delafossite CuAlO2 in R-3m, Re substituting for Cu, 1 in 16
functional: optB88-vdW
remark: doubtful: it includes the strain energy of another functional's geometry
energy of substitution: 3.5 eV

rhombohedral AlPd2Ba in R-3m, point defect V_Ba×, 52-atom cell
functional: r2SCAN
avg. 1NN radial relaxation around the defect (+ outward, − inward): 0.042 angstrom
max. displacement of host atoms: 0.135 angstrom

rhombohedral ZnAg2La in R-3m
functional: PET-OMat-S (machine-learned potential)
formation enthalpy: -0.3 eV per atom

tetragonal Ni4CaGe6(001) in I-42m, 8.7 Å film
functional: r2SCAN+rVV10
D(E) averaged from about 0.2 eV below to about 0.2 eV above E_F: 0.405 states/eV per atom

BaAu2GaGe in P4/nmm, (100) surface, 6.9 Å film
functional: HSE12s+SOC
workfunction: 3.5 eV

monoclinic Y6AsS5 in C2/m
functional: r2SCAN
mean nearest-neighbour (NN) distance of yttrium for a coordination number of 6: 2.790 angstrom

trigonal Sn2InAg7Au2 in P3m1, point defect V_Au× (next to 6 Ag and 6 Au), 48-atom cell
functional: r2SCAN+SOC
D(E) averaged from about 0.4 eV below to about 0.4 eV above E_F: 0.298 states/eV per atom

triclinic Mn2VTiS8 in P-1
functional: BEEF-vdW
remark: doubtful: it includes the strain energy of another functional's geometry
mixing enthalpy with respect to C2/m TiMnS4 and C2/m VMnS4: 4.532 meV per atom

SrGa5 in P6/mmm, (11-20) surface, 11.4 Å film
functional: HSE06
theoretical band gap E_g: 0.0 eV

K2TeBr4I2 in C2/m, (001) surface, 6.4 Å film
functional: HSE06
electron affinity (EA): 3.7 eV

tetragonal Zn3Ti2Hf in P4/mmm, point defect Zn_Ti×, 24-atom cell
functional: HSE06
theoretical electronic gap between occupied and empty levels: 0.000 eV

monoclinic Ni3Al5Co4Ta2Ti2 in Cm
functional: PBEsol
density: 7.933 g/cm3
average nearest-neighbour interatomic distance: 2.422 angstrom
lattice constant a: 8.961 angstrom
lattice constant b: 5.478 angstrom
lattice parameter c: 8.842 angstrom
conventional unit cell angle β: 104.3 degrees

cubic ordered Na0.625Li0.375 in Im-3m
functional: WC
D(E) averaged from about 0.4 eV below to about 0.4 eV above E_F: 0.445 states/eV per atom
maximum zone-centre phonon frequency ω_max of the modelled cell: 214.0 cm-1
alloy formation energy referenced to the Im-3m phases of sodium and lithium: 40.68 meV per atom

rhombohedral GaCoV3Se8 in R3m, point defect Va_Se× (next to 1 Ga and 3 V), 26-atom cell
functional: PBEsol
avg. 1NN radial relaxation around the defect (+ outward, − inward): -0.170 angstrom
max. displacement of host atoms: 0.807 angstrom

tetragonal MgBa2Ge2O7 in P-42_1m, point defect S_O (next to 1 Ge), 1 in 14
functional: MACE-MPA-0 (machine-learned potential)
energy of substitution: 2.7 eV

InSbSe, point defect Pb_Sb (site 2 of 2) in a sheet, 1 in 12
functional: r2SCAN
energy of substitution: 1.0 eV